First-principles data

Formula & Space group & Case & Functional & Remark & Result \\
\hline
the reaction NbCp(CO)4(g) + 2 SiCl4(g) + 29/6 H2(g) → NbSi2(s) + 5/3 CH3CCH(g) + 4 CO(g) + 8 HCl(g) & - & - & ωB97M-V with measured sublimation enthalpies and rev-vdW-DF2's formation energy of the solid & this method missed its lab check & ΔH_298K for the reaction 8.21 eV \\
tetragonal moly disilicide & I4/mmm, #139 & self-supporting film (orientation (001), thickness 1.17 nm), 9 atomic planes, both sides ending in Si 1.29 Å above the adjacent Mo plane as cut, ordered Cl overlayer adsorbed on the upper side at 9.7 atoms nm⁻², current in the [110] direction at 300 K & RPBE on rescaled r2SCAN geometries & not checked against measurements; the adsorbed atoms are so close that they probably repel and overlap & ballistic Landauer conductance per width 5.58 G₀/nm; ballistic conductance per unit cross-sectional area 0.366 ×10¹⁵ S/m²; conductance per unit cross section relative to bulk in the ballistic limit 3.16; fraction of bulk conductivity at the same constant scattering time 2.25; ballistic conductance relative to the clean film along the same crystal direction 1.49 \\